With RPBE, we obtain for diffusion of the pair of substitutional Ti and a vacancy on Al sites along the Σ3 (112)[1-10] symmetric tilt grain boundary in L12 Al3Sc (remark: not checked against measurements; not relaxed in its magnetic state) an excess migration barrier over bulk for the easiest direction of 1.02 eV and a migration barrier in the easiest direction minus the bulk's, plus the segregation energy of -0.20 eV. With DFT-PBEsol, we obtain for polar orthorhombic (Pca21) HfO2 with La on 12.5% of the cation sites and F on 6.25% of the anion sites (stress-free, one quasi-random Hf28La4O60F4 cell, single domain, axis 1 the long one and 3 along the polarization as counted from fluorite) (remark: not checked against measurements) an elastic tensor component C11 of 329 GPa, an elastic tensor component C22 of 344 GPa, an elastic tensor component C33 of 356 GPa, an elastic tensor component C23 of 134 GPa, an elastic tensor component C13 of 117 GPa and an elastic tensor component C12 of 133 GPa. With r2SCAN on HSE06 geometries, we obtain for the silicon-yttrium pair (Si_{Al}–Y_{Al}) in alpha-Al2O3 (charge 0, spin 1/2, about C3 symmetry, nucleus: Y with 6 O at 2.14 to 2.17 Å, part of the defect, 2.78 Å from the atom with the most spin) (remark: this charge is never the stable one; the isotropic part lacks core polarization) a ⁸⁹Y Fermi contact coupling a_iso of -2.85 MHz and an anisotropic ⁸⁹Y hyperfine parameter b (A∥ = a + 2b) of -1.53 MHz. With transition-state theory on ωB97M-V//r2SCAN+rVV10, we obtain for the reaction O-Co(C5H5)* + N2H4 → O-Co(NHNH2)* + CpH (co-reactant's ligand exchange; following O-H* + CoCp2 → O-Co(C5H5)* + CpH; the grafted Co is bonded to one O and one OH of the surface) on alpha-cristobalite SiO2 (101) surface, single silanol coverage 4.9 /nm² (1.63 nm² cell) (remark: r2SCAN+rVV10 missed its lab check on barriers; a lower path may exist; a spin crossing wasn't calculated; its electronic state is in doubt; the reference surface isn't in its lowest form; this method's largest rise lies between other states) a log rate (base 10, s⁻¹ per free site) with the gas at 1 Torr as the initial state, at 300 °C of -5.7 and a log rate (base 10, s⁻¹ per free site) with the gas at 1 Torr as the initial state, at 400 °C of -4.8. With harmonic transition-state theory on RPBE//rev-vdW-DF2, we obtain for the reaction of adsorbed CH3OH with adsorbed Cl to give adsorbed CH3O and adsorbed HCl on Ru(0001) pre-covered with 5.9 Cl atoms per nm² (1.02 nm² cell) (remark: the saddle has no imaginary mode on a rigid slab; the barrier may be too low, as DFT didn't follow the whole path; DFT didn't follow the whole path; the saddle is mainly another motion than the bond's breaking) a common logarithm of the rate constant of the forward reaction in s⁻¹ per site, at 200 °C and unit coverages of -3.9, a common logarithm of the rate constant of the forward reaction in s⁻¹ per site, at 300 °C and unit coverages of -1.1, a common logarithm of the rate constant of the forward reaction in s⁻¹ per site, at 400 °C and unit coverages of 0.9 and a lg(k_rev/s⁻¹) at 300 °C, site-normalised, unit coverages of 7.7. Calculations on an O atom (bonded to 1 In and 3 Zn; 2.80 Å from the defect) at interstitial H (charge -1; as H on metal; nearest metals Zn at 1.6 Å, In at 1.9 Å, Zn at 2.4 Å, Zn at 2.5 Å and Ga at 2.9 Å) in amorphous mixed oxide of indium, gallium and zinc in the atomic proportions 2:1:3 with HSE06 on r2SCAN geometries (remark: such values missed their lab check; a learned potential made the glass; usually not the lowest form at this charge) yield a ¹⁷O quadrupolar coupling constant C_Q of 2.60 MHz. With r2SCAN on HSE06 geometries, we obtain for the aluminum-tin pair (Al_{Hf}–Sn_{Hf}) in monoclinic HfO2 in P21/c, monoclinic (charge 0, spin 1/2, about C1 symmetry, nucleus: Al with 6 O at 1.85 to 2.11 Å, part of the defect, 2.11 Å from the atom with the most spin) (remark: a lower, rearranged state exists; the isotropic part lacks core polarization) a ²⁷Al Fermi contact coupling A_iso of -15.4 MHz and a ²⁷Al anisotropic hyperfine constant b (A∥ = a + 2b) of 0.68 MHz. With harmonic transition-state theory on r2SCAN+rVV10//rev-vdW-DF2, we obtain for the surface reaction SiI* + H* → HI* + Si* on the Co/Si-terminated CoSi2(110) surface (remark: the same calculation in rev-vdW-DF2 missed its lab check on barriers; only an estimate, as no saddle converged) a common logarithm of the rate constant of the forward reaction in s⁻¹ per site, at 200 °C and unit coverages of -7.9, a common logarithm of the rate constant of the forward reaction in s⁻¹ per site, at 300 °C and unit coverages of -4.2, a common logarithm of the rate constant of the forward reaction in s⁻¹ per site, at 400 °C and unit coverages of -1.6 and a lg(k_rev/s⁻¹) at 300 °C, site-normalised, unit coverages of 8.8. Calculations on an O vacancy (charge +1) in Ga-Zn-O in the amorphous phase (Ga:Zn at. ratio 5:1) with LAK on r2SCAN geometries (remark: not checked against measurements; a learned potential made the glass; such forms are almost never the stable ones; some sites may ionize in a larger cell; some sites aren't minima in HSE06) yield an rms width of the whole ESR spectrum from In, Ga and H hyperfine splittings (mean of 32 sites) of 99.1 mT, a SD of the complete ESR hyperfine pattern from In, Ga and H (minimum of 32 sites) of 40.5 mT, a maximum standard deviation of the full EPR spectrum due to In, Ga and H hyperfine coupling among 32 sites of 176.5 mT and a SD (1σ) of the rms width of the whole EPR hyperfine pattern (In, Ga and H nuclei, 32 sites) of 38.0 mT. With rev-vdW-DF2, we obtain for atomic Br adsorbed on Si-terminated NbSi2(10-12) precovered with 6.5 Br per nm² (1.53 nm² cell) (remark: this method missed its lab check on clean surfaces; the surface itself rearranges) an energy of adsorption (negative = exothermic) of -2.43 eV and a change in adsorption energy relative to the clean surface (positive = weaker binding) of 0.84 eV. With r2SCAN ΔSCF on HSE06 geometries, we obtain for a Hf atom (bonded to 6 O at 2.05 to 2.32 Å and 1 Si at 2.82 Å; 1.9 Å from the defect's centre; 1.0 Å into the monoclinic HfO2 from the interface) at an O vacancy (charge 0; 0.6 Å into the amorphous SiO2 from the interface) in a stack of layer of (001)-oriented m-HfO2 with an amorphous SiO2 underlayer (remark: atoms' shifts narrowly missed their lab check; one small model of the interface; the frozen core made Hf's shifts 21% too large in test molecules) a Hf 4f core-level shift relative to the same atom in the defect-free structure of -0.09 eV. Calculations on vacancy-mediated palladium diffusion in orthorhombic Si2Ti in Cmcm, orthorhombic (on Ti's site, paired with a vacancy of Ti, axes a < c < b) with PBEsol on r2SCAN geometries (remark: not checked against measurements) yield an impurity–vacancy binding energy (positive if attractive) of 0.26 eV. Calculations on an O atom (bonded to 1 In and 2 Ga; 2.75 Å from the defect) at an O vacancy holding one H (charge -1; as H on metal; the missing O was bonded to 2 In and 2 Ga; nearest metals Ga at 1.8 Å, In at 2.4 Å, Ga at 2.5 Å, In at 3.1 Å and In at 3.3 Å) in amorphous In-Ga-Zn oxide (In:Ga:Zn = 2:3:1) with HSE06 on r2SCAN geometries (remark: such values missed their lab check; a learned potential made the glass; it may ionize in a larger cell; metals trap two of the electrons, and in HSE06 such forms are almost never as stable as charge +1) yield a ¹⁷O quadrupolar coupling constant C_Q of 4.33 MHz. With optB88-vdW on rev-vdW-DF2 geometries, we obtain for an ordered monolayer of the carboxylic acid C13H26O2 (R-COOH → RCOO* + ½ H2, R = dodecyl) on clean titanium (0001) surface (4.49 molecules per nm², 1 per cell) (remark: not checked against measurements; r2SCAN+rVV10's magnetism here may be an artefact; noisy by about 0.05 eV) a surface work function prior to functionalisation of 4.58 eV. Calculations on TS2 of aqueous HF etching of the Hf-O bond in Hf(OSiH3)2(OH)-OSiH3, a cluster model of a Hf silicate (3 further explicit waters, etchant at 1 mol/L, a path on which the metal first binds the new group; at this point: 3 H transfers) with ωB97M-V/SMD//B3LYP-D4 yield a Wiberg index of the scissile Hf–O bond to the leaving group of 0.52, a charge of the central Hf in Knizia's intrinsic atomic orbital scheme of 1.72 e and a charge of the departing O atom in the intrinsic atomic orbital basis of -0.97 e. With ωB97M-V/C-PCM//B3LYP-D4, we obtain for the aqueous cleavage of the Si-Ge bond of Si(OH)-Ge at a corner of a ten-atom cage cut from silicon and capped with H, as on a (111) face, with Si elsewhere (a cluster model of SiGe) by OH⁻ (3 further explicit waters, etchant at 1 mol/L, direct path with no adduct) (remark: this method missed its lab check; ωB97M-V's barriers for Ge and SiGe are far above those from measured etch rates) a Gibbs free energy of activation ΔG‡ at 25 °C for the greatest climb from the reactants or any previously reached minimum of 55.4 kJ/mol and a decadic logarithm of the Eyring–Polanyi rate per bond in s⁻¹ at 25 °C with etchant at 1 mol dm⁻³ of 3.1. Calculations on the reaction O(g) → O(surface) on Ge(110), with one H on each top Ge atom, after adsorbing 26.5 O per nm² (1.36 nm² cell) with RPBE//r2SCAN+rVV10 (remark: r2SCAN+rVV10 missed its lab check on metals; a rebuilt layer, which a real surface needn't reach) yield a mean ΔE_rxn from zero up to this coverage of -5.04 eV. Calculations on solid Lu(hmds)(C5Me5)2 (molecular crystal, space group P-3, 6 formula units per primitive cell, hypothetical packing copied from the La analogue) with rev-vdW-DF2 (remark: this method missed its lab check on differences between like compounds; this functional's sublimation energies depend on the pseudopotentials) yield a static sublimation energy without vibrational contributions of 147.0 kJ/mol, a heat of sublimation at 298 K (approximated as static energy − 2RT) of 142.0 kJ/mol, a ΔE (crystal → unrelaxed gas-phase molecules) of 155.7 kJ/mol and a conformational energy change from the in-crystal to the relaxed gas-phase geometry of -8.7 kJ/mol. Calculations on Si(GeH3)(SiH3)(OH)–GeH3 + H2O (aqueous Si–Ge cleavage, SiGe cluster model) (3 further explicit waters, in pure water, direct path with no adduct) with LC-ωPBE-D3(BJ)/SMD//B3LYP-D4 (remark: this method missed its lab check; the change with temperature is unreliable; ωB97M-V's barriers for Ge and SiGe are far above those from measured etch rates) yield a lg(k/s⁻¹) per bond from Eyring theory in pure H2O at 80 °C of -3.4 and a lg(k/s⁻¹) per bond from Eyring theory in pure H2O at 160 °C of -2.0. Calculations on a Zn atom (bonded to 4 O at 1.89 to 2.21 Å) in amorphous In-Ga-Zn oxide (In:Ga:Zn = 3:2:1) (defect-free, quenched sample 3) with DFT-r2SCAN (remark: such values missed their lab check; a learned potential made the glass) yield a C_Q(⁶⁷Zn) of 44.4 MHz and an asymmetry parameter of the nuclear quadrupole interaction of 0.60. Calculations on an ordered monolayer of the carboxylic acid C3H6O2 (R-COOH → RCOO* + H*, R = ethyl, H* on a surface anion) on uncovered (110) surface of TiO2 with the rutile structure (5.23 molecules per nm², 2 per cell) with BEEF-vdW on rev-vdW-DF2 geometries (remark: not checked against measurements; sensitive to the slab's thickness; not every molecule is bonded to the surface; protons moved, so the layer isn't quite the equation's product) yield an energy of reaction per attached molecule starting from the unfunctionalised substrate and the gas (negative if downhill) of -1.10 eV. Calculations on SiH2I2 on Co/Si-terminated CoSi(100) with 13.7 preadsorbed Si atoms per nm² (1.17 nm² cell) with rev-vdW-DF2 yield a longest I–Si bond in the adsorbed species of 2.47 Å and a length of the Si–H bond in the adsorbed state of 1.49 Å. With r2SCAN+rVV10, we obtain for a surface O atom (bonded to 3 Zr, and to W of the adsorbate; 0.8 Å below the adsorbate-free surface's top heavy atom) beside intact adsorbed WF6 on hydroxylated (-111) surface of monoclinic ZrO2 with 4.5 bridging OH groups per nm² (coverage 0.75 per nm²) (remark: a bond of the surface opens) a min. O-Zr bond distance of 2.31 Å, a largest bonded O–Zr distance of 2.40 Å and a substrate–adsorbate bond distance d(O–W) of 1.96 Å. With DFT-r2SCAN, we obtain for a free-standing 2.27 nm thick (110) film of MoSi2 in I4/mmm (10 atomic layers, 300 K, current along [1-1-1], by projection on atomic spheres) a ballistic conductance projected onto layer 1 from the top (Mo + Si), normalized to the total of 29.8 %, a ballistic conductance projected onto layer 2 from the top (Mo + Si), normalized to the total of 6.2 %, a ballistic conductance projected onto layer 3 from the top (Mo + Si), normalized to the total of 5.3 %, a ballistic conductance projected onto layer 4 from the top (Mo + Si), normalized to the total of 4.6 % and a ballistic conductance projected onto layer 5 from the top (Mo + Si), normalized to the total of 4.1 %.